DFT results

Task: estimate the hybrid DFT (HSE06) result for Li on Zn's site next to S on O's site in wurtzite ZnO [P63mc] (remark: Li_Zn–S_O(+5) can rearrange into a lower defect; Li_Zn–S_O(+5) may not be converged; a level of Li_Zn(0) may be missing; Li_Zn probably holds its hole too weakly here; the host may rearrange around S_O(+2)).
Answer: binding energy (positive if they attract) (Li_Zn(0) + S_O(+2) + 3 h⁺ → Li_Zn–S_O(+5)) 3.31 eV

Q: What does DFT (r2SCAN) give for the C–H complex (C(S)–H(i)) in molybdenite (MoS2) [#194]?
A: The binding energy (positive if they attract) (C_S(-1) + H_i(0) → C_S–H_i(-1)) is 3.48 eV.